DFT results

r2SCAN meta-GGA run on Sn3Ag4Ba2P (space group P-4m2), +3% shear strain between [110] and [001] finished: N(E) within ~0.2 eV of EF = 0.423 states/eV per atom, strain energy = 1.338 meV per atom, shearing stress (τ) = 0.588 GPa